DFT results

With DFT (r2SCAN), we obtain for neutral V(As) (7-fold site) in HfZrTiPd2Ni2As4 (Pm) (44 atoms per supercell) a mean outward NN displacement Δr around the defect of -0.074 angstrom and a maximum atomic displacement in the host lattice of 0.335 angstrom.

Calculations on Ag(Mg) (site 2 of 5) in Mg15Sb (P-6m2) (sublattice concentration 1/45) with DFT (r2SCAN) yield a lattice constant a of 6.352 angstrom, a unit-cell edge length c of 10.24 angstrom, an average distance from the dopant site to its 12 nearest neighbors of 3.098 angstrom and a volumetric strain based on volume per atom of -1.153 %.

Calculations on neutral V(Pd) (site 4 of 5) in ScNbPd14 (P4/mmm) (32-atom supercell, referenced to the pure elements) with MACE-MPA-0 (machine-learned potential) yield a ΔE_f of 1.59 eV.

Calculations on neutral H(i) in Ge9Si (I-4) (40-atom supercell, Si-rich conditions) with SOGGA (remark: doubtful: it includes the strain energy of another functional's geometry) yield a ΔE_f of 1.22 eV.

Calculations on Cd4S3Te (Cm) with hybrid DFT (HSE06) yield a mean atomic volume of 27.8 Å³ per atom.

Calculations on the (1 0 0) facet of Cd6S5Te (C2) (12.6 Å thick layer) with DFT-PBEsol yield an electron affinity χ of 4.44 eV.

Calculations on MnV2S6 (C2/m) with HSE06+D3(BJ) (remark: doubtful) yield a net magnetization of 0.06 Bohr magnetons per atom.

Calculations on S(Te) (site 3 of 4) in Nb2MoSe2Te4 (P3m1) (sublattice concentration 1/16) with r²SCAN+rVV10 yield an energy of substitution of -1.39 eV.